Computed values

Task: estimate the BLYP result for the (100) surface of Hf2Ga2Al in Fdd2 (7.0 Å film) (remark: doubtful: it includes the strain energy of another functional's geometry).
Answer: surface energy 1.1 J/m2

Q: What does HSE06 hybrid DFT give for the (112̄0) surface plane of SrHOI in P6₃mc (thickness t = 10.5 Å)?
A: The surface energy is 0.3 J/m2.